First-principles data

- Ni2ZnB (space group C2/m, no. 12): r2SCAN stiffness coefficient c46 -3.9 GPa
- SrYCoO4 (space group I4mm, no. 107): r²SCAN+U stiffness coefficient c11 363 GPa, stiffness coefficient c12 50.6 GPa, stiffness coefficient c13 93.6 GPa, stiffness coefficient c33 343 GPa, stiffness coefficient c44 94.9 GPa, stiffness coefficient c66 82.9 GPa
- C5H6N2O5 (space group P-1, no. 2): r²SCAN+rVV10 stiffness coefficient c45 -6.5 GPa, stiffness coefficient c46 11.1 GPa, stiffness coefficient c56 -5.0 GPa
- Ti3NiIr2ZnAl2 (space group Amm2, no. 38): r2SCAN stiffness coefficient c44 79.8 GPa, stiffness coefficient c55 87.9 GPa, stiffness coefficient c66 82.9 GPa
- MgCd2S3 (space group Cmc21, no. 36): r2SCAN stiffness coefficient c11 85.7 GPa, stiffness coefficient c12 50.6 GPa, stiffness coefficient c13 43.6 GPa, stiffness coefficient c22 85.7 GPa, stiffness coefficient c23 43.9 GPa, stiffness coefficient c33 92.8 GPa
- 12H-Na2Ba6Ru2V2O17: r2SCAN stiffness coefficient c11 131 GPa, stiffness coefficient c12 53.2 GPa, stiffness coefficient c13 45.5 GPa, stiffness coefficient c33 167 GPa, stiffness coefficient c44 34.8 GPa
- C16H20CaO12P2 (space group P-1): r²SCAN+rVV10 stiffness coefficient c45 1.0 GPa, stiffness coefficient c46 -0.5 GPa, stiffness coefficient c56 0.5 GPa
- YAu2O4 (space group C2/c, no. 15): r2SCAN stiffness coefficient c44 40.7 GPa, stiffness coefficient c55 55.0 GPa, stiffness coefficient c66 60.5 GPa, stiffness coefficient c15 -28.3 GPa, stiffness coefficient c25 6.4 GPa, stiffness coefficient c35 10.5 GPa
- Co2MnGa (space group P4/mmm, no. 123): r2SCAN stiffness coefficient c11 344 GPa, stiffness coefficient c12 64.2 GPa, stiffness coefficient c13 149 GPa, stiffness coefficient c33 249 GPa, stiffness coefficient c44 141 GPa, stiffness coefficient c66 52.0 GPa
- Mg5Rh2 (space group R-3m, no. 166): r2SCAN stiffness coefficient c11 138 GPa, stiffness coefficient c12 65.3 GPa, stiffness coefficient c13 30.6 GPa, stiffness coefficient c33 127 GPa, stiffness coefficient c44 38.6 GPa, stiffness coefficient c14 13.0 GPa
- NbV2Ge6 (space group C222, no. 21): r2SCAN stiffness coefficient c11 279 GPa, stiffness coefficient c12 57.7 GPa, stiffness coefficient c13 74.5 GPa, stiffness coefficient c22 287 GPa, stiffness coefficient c23 71.3 GPa, stiffness coefficient c33 349 GPa
- NpB2O6 (space group C2): r²SCAN+rVV10 stiffness coefficient c11 42.7 GPa, stiffness coefficient c12 16.9 GPa, stiffness coefficient c13 51.7 GPa, stiffness coefficient c22 274 GPa, stiffness coefficient c23 52.9 GPa, stiffness coefficient c33 135 GPa
- Mg2InTaN4 (space group I-42m, no. 121): r2SCAN stiffness coefficient c11 199 GPa, stiffness coefficient c12 118 GPa, stiffness coefficient c13 113 GPa, stiffness coefficient c33 176 GPa, stiffness coefficient c44 88.9 GPa, stiffness coefficient c66 86.9 GPa
- Nb4Au (space group Fmmm, no. 69): r2SCAN stiffness coefficient c44 41.4 GPa, stiffness coefficient c55 60.7 GPa, stiffness coefficient c66 28.4 GPa
- TaCoZn (space group Cmcm, no. 63): r2SCAN stiffness coefficient c11 296 GPa, stiffness coefficient c12 181 GPa, stiffness coefficient c13 146 GPa, stiffness coefficient c22 262 GPa, stiffness coefficient c23 172 GPa, stiffness coefficient c33 332 GPa
- Ta2NbFe9 (space group R-3m, no. 166): r2SCAN stiffness coefficient c11 305 GPa, stiffness coefficient c12 123 GPa, stiffness coefficient c13 116 GPa, stiffness coefficient c33 314 GPa, stiffness coefficient c44 66.8 GPa, stiffness coefficient c14 10.2 GPa
- BiIn2CrS6 (space group P21/m, no. 11): r²SCAN+rVV10 stiffness coefficient c44 18.6 GPa, stiffness coefficient c55 15.8 GPa, stiffness coefficient c66 16.1 GPa, stiffness coefficient c15 -1.0 GPa, stiffness coefficient c25 3.3 GPa, stiffness coefficient c35 9.2 GPa
- Y4GeTe3 (space group Cmmm, no. 65): r²SCAN+rVV10 stiffness coefficient c44 27.3 GPa, stiffness coefficient c55 71.1 GPa, stiffness coefficient c66 26.3 GPa
- Mg3Zr4 (space group I4/mmm, no. 139): r2SCAN stiffness coefficient c11 131 GPa, stiffness coefficient c12 15.1 GPa, stiffness coefficient c13 39.2 GPa, stiffness coefficient c33 90.6 GPa, stiffness coefficient c44 50.3 GPa, stiffness coefficient c66 7.9 GPa
- C7H13O8N (space group P1, no. 1): r²SCAN+rVV10 stiffness coefficient c44 13.8 GPa, stiffness coefficient c55 5.6 GPa, stiffness coefficient c66 20.3 GPa, stiffness coefficient c14 5.0 GPa, stiffness coefficient c15 -1.0 GPa, stiffness coefficient c16 -11.3 GPa
- AgBi2O4 (space group P4/ncc): r2SCAN stiffness coefficient c11 51.7 GPa, stiffness coefficient c12 46.5 GPa, stiffness coefficient c13 22.9 GPa, stiffness coefficient c33 99.5 GPa, stiffness coefficient c44 11.4 GPa, stiffness coefficient c66 48.3 GPa
- Na2Zn(OH)4 (space group P21/c): r2SCAN stiffness coefficient c11 63.6 GPa, stiffness coefficient c12 19.3 GPa, stiffness coefficient c13 19.0 GPa, stiffness coefficient c22 52.5 GPa, stiffness coefficient c23 29.7 GPa, stiffness coefficient c33 61.0 GPa
- C2H8N4O4Se (space group P-1, no. 2): r²SCAN+rVV10 stiffness coefficient c45 4.7 GPa, stiffness coefficient c46 -2.4 GPa, stiffness coefficient c56 -5.4 GPa
- La4P3F (space group Cmmm, no. 65): r²SCAN+rVV10 stiffness coefficient c11 115 GPa, stiffness coefficient c12 25.6 GPa, stiffness coefficient c13 59.3 GPa, stiffness coefficient c22 164 GPa, stiffness coefficient c23 31.1 GPa, stiffness coefficient c33 127 GPa